Task: estimate the WC result for ZnO (+1.5% isotropic strain within the (0001) plane).
Answer: E(ε) − E(0) 2.600 meV atom⁻¹ and average in-plane stress (σxx + σyy)/2 (tensile > 0) 2.530 GPa

Q: What does DFT (LDA) give for Pt5NiGe2Si2 (Cm, no. 8) ((001)-plane biaxial strain: -3%, cell clamped out of plane) (remark: doubtful)?
A: The E(ε) − E(0) is 42.31 meV atom⁻¹.

Task: estimate the DFT-r2SCAN result for KNbO3 (Pm-3m) (+2.4% uniaxial strain along [111]).
Answer: E(ε) − E(0) 5.567 meV atom⁻¹ and σ (uniaxial, tension positive) 6.120 GPa

Task: estimate the MACE-MPA-0 (machine-learned potential) result for NiAg3 (P4/mmm) (-1% uniaxial strain along [110]).
Answer: E(ε) − E(0) 0.290 meV atom⁻¹ and σ (uniaxial, tension positive) -0.559 GPa

Task: estimate the DFT (LDA) result for TiSiN2O (Cc, no. 9) (+2.4% isotropic strain within the (001) plane).
Answer: E(ε) − E(0) 10.09 meV atom⁻¹ and average in-plane stress (σxx + σyy)/2 (tensile > 0) 4.958 GPa

Q: What does MACE-MPA-0 (machine-learned potential) give for Ta2Nb2C3Si (R3m, no. 160) (-0.75% [0001] uniaxial strain)?
A: The E(ε) − E(0) is 0.463 meV atom⁻¹ and the σ (uniaxial, tension positive) is -1.520 GPa.

Task: estimate the DFT-PBE result for Zn5S3Se2 (R3m, no. 160) (+1.5% isotropic strain within the (10-10) plane).
Answer: E(ε) − E(0) 3.882 meV atom⁻¹ and average in-plane stress (σxx + σyy)/2 (tensile > 0) 1.790 GPa

Q: What does MEAM (force field) give for C3Si2 (R3m) (+1% biaxial strain in the (0001) plane)?
A: The E(ε) − E(0) is 2.690 meV atom⁻¹ and the average in-plane stress (σxx + σyy)/2 (tensile > 0) is 4.839 GPa.

Q: What does DFT-PBEsol give for Hf2TiSiO8 (I-4m2) (-2.4% uniaxial strain along [110])?
A: The E(ε) − E(0) is 3.040 meV atom⁻¹ and the σ (uniaxial, tension positive) is -3.531 GPa.

Q: What does PET-OMat-S (machine-learned potential) give for CdZnS2 (Cm, no. 8) (+3.6% shear deformation between [100] and [010])?
A: The E(ε) − E(0) is 1.959 meV atom⁻¹ and the shear stress component is 0.749 GPa.

Task: estimate the DFT-PBE result for Sr2AlTaO6 (P4/mmm, no. 123) ((001)-plane biaxial strain: +1.5%, cell clamped out of plane).
Answer: E(ε) − E(0) 6.971 meV atom⁻¹ and average in-plane stress (σxx + σyy)/2 (tensile > 0) 6.009 GPa

Q: What does DFT-PBE give for vacancy-ordered double perovskite Cs2SnI6 (-1.5% [111] uniaxial strain)?
A: The E(ε) − E(0) is 0.410 meV atom⁻¹ and the σ (uniaxial, tension positive) is -0.177 GPa.

Task: estimate the PET-OMAD-S+D3(BJ) (machine-learned potential) result for GaN (+2.4% isotropic strain within the (10-10) plane).
Answer: E(ε) − E(0) 14.57 meV atom⁻¹ and average in-plane stress (σxx + σyy)/2 (tensile > 0) 8.422 GPa

Q: What does PET-OMAD-S (machine-learned potential) give for LaY3N4 (Cmmm, no. 65) (+1% isotropic strain within the (001) plane)?
A: The E(ε) − E(0) is 3.214 meV atom⁻¹ and the average in-plane stress (σxx + σyy)/2 (tensile > 0) is 3.287 GPa.

Task: estimate the PET-MAD-S 1.6 (machine-learned potential) result for alpha-MoB (-1% [110] uniaxial strain).
Answer: E(ε) − E(0) 1.488 meV atom⁻¹ and σ (uniaxial, tension positive) -4.660 GPa

Task: estimate the PET-OMAD-S (machine-learned potential) result for Mo2Ti2Si3Ge (Pm, no. 6) (+0.5% isotropic strain within the (001) plane).
Answer: E(ε) − E(0) 0.219 meV atom⁻¹ and average in-plane stress (σxx + σyy)/2 (tensile > 0) 0.471 GPa

Q: What does SevenNet-l3i5 (machine-learned potential) give for CoNiGeSi (Pmm2, no. 25) (-2.25% strain along [100], no Poisson relaxation)?
A: The E(ε) − E(0) is 3.446 meV atom⁻¹ and the σ (uniaxial, tension positive) is -4.113 GPa.

Q: What does PET-MAD-S 1.6+D3(BJ) (machine-learned potential) give for cubic double perovskite Sr2GaSbO6 (-1% isotropic strain within the (110) plane)?
A: The E(ε) − E(0) is 2.806 meV atom⁻¹ and the average in-plane stress (σxx + σyy)/2 (tensile > 0) is -3.766 GPa.

Task: estimate the DFT-r2SCAN result for CuAu-ordered AlGaAs2 (-1% [100] uniaxial strain).
Answer: E(ε) − E(0) 0.875 meV atom⁻¹ and σ (uniaxial, tension positive) -1.234 GPa

Task: estimate the GFN1-xTB (tight binding) result for Ti5C2N3 (I4/mmm, no. 139) (-3% [001] uniaxial strain).
Answer: E(ε) − E(0) 9.147 meV atom⁻¹ and σ (uniaxial, tension positive) -10.80 GPa

Task: estimate the Tersoff (force field) result for GeSi4 (C2/m) (+3% uniaxial strain along [010]).
Answer: E(ε) − E(0) 8.134 meV atom⁻¹ and σ (uniaxial, tension positive) 4.261 GPa

Task: estimate the PET-MAD-S 1.6 (machine-learned potential) result for CsCuO2 (Cmcm) (+1.5% biaxial strain in the (001) plane, other dimensions held).
Answer: E(ε) − E(0) 2.169 meV atom⁻¹ and average in-plane stress (σxx + σyy)/2 (tensile > 0) 1.041 GPa

Task: estimate the PET-OMat-S (machine-learned potential) result for TlSe-type InGaSe2 (I4/mcm, no. 140) (+1.5% isotropic strain within the (110) plane).
Answer: E(ε) − E(0) 2.191 meV atom⁻¹ and average in-plane stress (σxx + σyy)/2 (tensile > 0) 0.850 GPa

Q: What does MACE-MPA-0 (machine-learned potential) give for TaNbMo2Ni12 (Pmm2, no. 25) (-2.25% isotropic strain within the (001) plane)?
A: The E(ε) − E(0) is 15.10 meV atom⁻¹ and the average in-plane stress (σxx + σyy)/2 (tensile > 0) is -9.050 GPa.